When orthorhombic lithium cobalt indium fluoride (Li2CoInF7) (space group Ima2) is calculated with PBE+U, the length of lattice vector a is 10.83 Å, the lattice constant b is 6.968 Å and the c-axis lattice parameter is 7.893 Å.